## ordered AlP₀.₆Sb₀.₄ [Imm2], neutral aluminum on the phosphorus site (site 2 of 2), 50-atom cell, μi = μi(pure element)
mBEEF results
remark: doubtful: it includes the strain energy of another functional's geometry
defect formation energy: 3.92 eV

## O3-CoO₂, nanosheet, N = 4 layers
HSE06+D3(BJ) results
remark: doubtful
theoretical E_gap: 2.44 eV

## Ti₃Sc₅N₈ [R3̄m], neutral nitrogen vacancy (next to 3 Sc and 3 Ti), 32 atoms per supercell
DFT (PBEsol) results
density of states within about 0.4 eV of the Fermi energy: 0.276 states/eV per atom

## AlMn₂B₂ MAB phase, manganese-site palladium, 1 out of 10
r2SCAN meta-GGA results
remark: doubtful: it includes the strain energy of another functional's geometry
energy of substitution: 1.28 eV